When SrIrIn<sub>2</sub>Ga<sub>2</sub> [Pmma, No. 51] is calculated with PET-OMat-S (machine-learned potential), the bulk elastic modulus is 63 GPa.